We ran scalar-relativistic Hartree-Fock on the isolated neutral Al–Sb diatomic system (lowest-energy state found, zero impact parameter, as a function of c.m. collision energy) (remark: not checked against measurements) and found that its distance of closest approach at 1000 eV is 0.542 Å.

We ran PBEsol on r2SCAN geometries on an Co atom dissolved interstitially in amorphous HfO2 (q = 0, mean over supercells) (remark: not checked against measurements; a learned potential made the glass; an electronic state is unsure; a lower path may be missing) and found that its ΔE‡ for 10 Å migration from the lowest-energy site is 1.84 eV.

We ran B2GP-PLYP-D3(BJ)//ωB97X-D3(BJ) on the BOF + F⁺ + 2e⁻ channel in the electron ionization of gas-phase BOF2 (remark: not checked against measurements) and found that its thermochemical onset at 0 K is 20.44 eV.

We ran B3LYP-D4/C-PCM with 12 explicit outer waters on the water-solvated [VF3(H2O)3] complex (octahedral, S = 1) and found that its average V–F bond length is 1.916 Å, its ⟨r(V–OH2)⟩ is 2.080 Å, its number of solute–H···OH₂ hydrogen bonds to the outer waters is 6 and its no. of H-bonds accepted from outer H₂O is 6.

When adsorbed C atom on O-precovered Rh(211), O precoverage 19.7 × 10¹⁴ cm⁻² (lateral cell area: 1.07 nm²) is calculated with rev-vdW-DF2 (remark: this method missed its lab check on clean surfaces; the surface itself rearranges; the layer rearranges into a higher form than its reference, and a lower one may exist; an adsorbed state may be short-lived; may include a further rebuilding of the surface), the E_f (vs. CH4(g), H2(g)) is 2.54 eV and the ΔE_ads relative to the clean surface (positive = weaker adsorption) is 1.61 eV.

When migration of the Na interstitial in rhombohedral LaAlO3 [R-3c] (path: the lowest for long-range travel, charge +1) is calculated with HSE (remark: not checked against measurements), the Em is 1.19 eV.

We ran r2SCAN+rVV10 on the reaction GaCl3(g) → GaCl2* + Cl* (dissociative adsorption; the two halves go to opposite ends of two neighbouring dimers) at whichever two nearby dimer atoms give the lowest path (bare Ge and bare Ge) on 2×1-reconstructed clean Ge(001) (lateral cell area of 2.56 nm²) (remark: not checked against measurements; other bonds change too) and found that its reaction energy ΔE, separated reactants → product is -2.37 eV.

We ran r2SCAN+rVV10 on ZrCl4 adsorbed on monolayer WSe2 (freestanding) (associative (non-dissociative) adsorption at 0.66 nm⁻²) and found that its Bader charge on the adsorbate (net, positive for electron loss) is -0.02 e and its adsorption-induced vacuum level shift is 0.08 eV.